With PBEsol on r²SCAN geometries, we obtain for La migration by the vacancy mechanism in RuSi (Pm-3m) (on Ru's site, paired with a vacancy of Ru) (remark: the same calculation in r2SCAN missed its lab check; an upper bound) an activation energy of diffusion at a fixed vacancy concentration of 2.41 eV.
Calculations on vacancy-assisted Mn migration in PtAl<sub>2</sub> (Fm-3m, cubic) (Al-site substitutional–vacancy pair, vacancy also on the Al site) with PBEsol on r²SCAN geometries (remark: the same calculation in r2SCAN missed its lab check) yield an activation energy of diffusion at a fixed vacancy concentration of 0.92 eV.
With r2SCAN meta-GGA, we obtain for vacancy-assisted Ta migration in V<sub>2</sub>AlC (P6<sub>3</sub>/mmc, hexagonal) (Al-site substitutional–vacancy pair, vacancy also on the Al site) (remark: this method missed its lab check) an activation energy of diffusion at a fixed vacancy concentration of 1.35 eV.